Calculations on substitutional Pd on the Sb site in BiSbTe₃ [No. 10] (an ordered alloy) with HSE06 (remark: this charge state isn't settled) yield a d_NN(Pd–Te) at q = +1 of 2.72 Å, an off-center distance of the Pd dopant, charge state +1 of 0.30 Å, a d_NN(Pd–Te) at q = -1 of 2.68 Å, an off-center distance of the Pd dopant, charge state -1 of 0.25 Å, a d_NN(Pd–Te) at q = -3 of 2.64 Å and an off-center distance of the Pd dopant, charge state -3 of 1.63 Å.